DFT results

1. monoclinic zirconium oxide [P21/c, No. 14], arsenic-on-oxygen substitution, on the O site with 3 Zr neighbours at a mean 2.09 Å, net spin 0 μB at charge +3 and 1 μB at charge +2, in a metastable form at charge +3: r²SCAN (remark: it has rearranged away from the named sites; one charge is never the lowest (negative U); the host also self-traps holes; such barriers missed their lab check, and real ones can be far lower) classical capture barrier from the configuration-coordinate curves (hole capture at charge +2) 0.26 eV, Marcus capture barrier (hole capture at charge +2) 0.08 eV